| compound | symmetry | theory | bulk modulus K [GPa] |
|---|---|---|---|
| cubic AlLa3O | Pm-3m, cubic | r2SCAN meta-GGA | 71 |
| Au2InAlS2Se2 | C2 | GGA-PBEsol | 40 |
| Sr2AgGa3 | Pmm2 | PET-OMAD-S (machine-learned potential) | 41 |
| Cs4SeTe | R-3m | GGA-PBEsol | 12 |
| V5Ir | Cmmm | GGA-PBEsol | 238 |
| trigonal In2YS3 | P-3m1, trigonal | WC | 52 |
| cubic BiIn4N3 | P-43m, cubic | r2SCAN meta-GGA | 91 |
| tetragonal PtLaN | P42/mmc, tetragonal | GGA-PBEsol | 140 |